First-principles data

At the r2SCAN meta-GGA level, ordered TaRuSb<sub>0.5</sub>As<sub>0.5</sub> (space group Pm) shows a C11 of 307 GPa, a C12 of 143 GPa, a C13 of 143 GPa, a C22 of 302 GPa, a C23 of 149 GPa and a C33 of 301 GPa. According to r2SCAN meta-GGA, Mo<sub>5</sub>Cr (space group Cmmm) has a C11 of 404 GPa, a C12 of 199 GPa, a C13 of 139 GPa, a C22 of 389 GPa, a C23 of 133 GPa and a C33 of 457 GPa.